| crystal | case | theory | isotropic ¹³C hyperfine coupling a [MHz] | axial ¹³C hyperfine coupling b (A∥ = a + 2b) [MHz] | net spin on the atom (in its Voronoi cell) [electrons] |
|---|---|---|---|---|---|
| cubic diamond (C) | Pd_C defect, charge 0, spin 1, about C3v symmetry, nucleus: C with 4 C at 1.48 to 1.56 Å, 2.59 Å from the atom with the most spin, mean of 6 alike | DD-PBE0 on HSE06 geometries | -4.57 | 0.69 | 0.011 |
| 4H-SiC | Ti_Si-Si_C, 4H polytype, charge +1, spin 1/2, on the quasi-cubic site of C and the quasi-cubic site of Si, about C3v symmetry, nucleus: C with 4 Si at 1.97 to 2.00 Å and 1 Ti at 2.16 Å, 4.66 Å from the atom with the most spin | PBEsol on HSE06 geometries | 2.18 | 3.32 | 0.028 |